Computed values

Formula  Space group  Theory  Elastic constant C44 [GPa]  Poisson's ratio (Hill average)  Longitudinal speed of sound in a polycrystal [km/s]  Transverse speed of sound in a polycrystal [km/s]  Elastic Debye temperature [K]  measured
trigonal Ag3Co6Ru  P3m1, No. 156  MACE-MPA-0 (machine-learned potential)  39.43  0.323  4.937  2.525  353.4  -
TlGaTe2  I4/mcm  GGA-PBEsol  18.48  0.259  2.607  1.486  159.2  Debye temperature 155 K (TlSe type)
hexagonal Al3PdRh2Hf3  P-62m, No. 189  PET-OMat-S (machine-learned potential)  87.05  0.333  4.608  2.307  298.5  -
KAgZn2F6  P4/mmm  PET-MAD-S 1.6 (machine-learned potential)  26.24  0.335  5.148  2.566  365.3  -